First-principles data

| Formula | System | Theory | Remark | ΔV (electrostatic potential averaged over atomic sites, layer 5 − layer 4, counted from the bottom) [mV] | Δne transferred upwards from layer 4 to layer 5 [×10¹² cm⁻²] |
|---|---|---|---|---|---|
| 5-layer stack of BN in Ab Bc Ca Ab Ca stacking | stacking sequence read from the bottom up, capital letters denote anions | r2SCAN+rVV10 | not checked against measurements | -139.0 | 3.29 |